LaY4Al5 [P4/mmm], (101) slab, film thickness 10.6 Å by r²SCAN => density of states within about 0.2 eV of the Fermi level 0.652 states/eV per atom